Computed values

a 5-layer stack of InSe in AbbA BccB CaaC BccB AbbA stacking, sites lettered from the bottom, anions in capitals
functional: rev-vdW-DF2 with spin-orbit coupling
remark: not checked against measurements
CBM at Γ vs. vacuum (top surface): -5.058 eV
layer 1 character of the conduction-band minimum (bottom layer = 1): 17 %
layer 2 character of the conduction-band minimum (bottom layer = 1): 21 %
layer 3 character of the conduction-band minimum (bottom layer = 1): 24 %
layer 4 character of the conduction-band minimum (bottom layer = 1): 21 %
layer 5 character of the conduction-band minimum (bottom layer = 1): 17 %